Simulation summary

Formula	Space group	Functional	Result
Mg2CdZn2Te5	I-4m2	HSE	calculated least direct gap 2.26 eV
Ga2BaI6	R3, No. 146	a photodiode's simulation (drift-diffusion, with HSE06's gap and AMSET on r2SCAN's bands)	photodiode bandwidth 0.18 GHz; bandwidth-efficiency product 0.18 GHz; saturation current density 8.5 A/cm²; quantum efficiency at 355 nm 100 %
Hg2La5	C2/c, No. 15	r²SCAN	calculated band gap 0.0 eV
MnNa2Cl4	Pbam, No. 55	r²SCAN	bulk modulus 30 GPa